Computed values

compound  symmetry  case  method  remark  result
monoclinic InSe  C2/m  -  r²SCAN+D3(BJ)  doubtful: two programs disagree under rev-vdW-DF2  lattice parameter c 4.761 Å
Cs2H2S  I4/mmm  -  GGA-PBEsol  -  Voigt–Reuss–Hill shear modulus 7.64 GPa; Young's modulus E in the Hill approximation 19.90 GPa; elastic tensor component C11 30.69 GPa; elastic tensor component C12 11.27 GPa; elastic tensor component C13 9.63 GPa
SrPdH6  R-3m  -  rSCAN  doubtful: the cell isn't fully relaxed  volume 10 A^3/atom
GaAlAsSb  P3m1  -  r²SCAN+D4  -  electron band mass 0.16 mₑ
In2PbI6  R3  -  GGA-PBEsol  -  electron band mass 0.86 mₑ
B20 CoSi  -  +3% uniaxial strain along [111], other dimensions held  GFN1-xTB (tight binding)  -  E_strain 8.395 meV atom⁻¹; σ_uniaxial (tensile > 0) 7.412 GPa
SrBiPO6  P312  -  r²SCAN  doubtful  hole eff. mass (directional harmonic avg.) 4.497 mₑ
Zn4STe3  P3m1  -  GGA-PBEsol  -  E_form -0.5 eV per atom
HfAg  P4/nmm  -  PET-MAD-S 1.6 (machine-learned potential)  -  ω_max(Γ) of the simulation cell 161.3 cm⁻¹
MgAgCuIn  F-43m  -  PET-MAD-S 1.6 (machine-learned potential)  -  Voigt–Reuss–Hill shear modulus 25.96 GPa; Young's modulus E in the Hill approximation 70.34 GPa; elastic tensor component C11 89.63 GPa; elastic tensor component C12 76.31 GPa; elastic tensor component C44 58.39 GPa; Poisson's ratio (Voigt–Reuss–Hill average) 0.355
RbBrCl2  P63/mmc  -  r²SCAN  -  direction-averaged optical dielectric constant 2.371; n_∞ (orientational average) 1.540; signed birefringence (n_ε − n_ω) 0.479
Y2AuZn  Pm  -  r²SCAN  -  volume 23 A^3/atom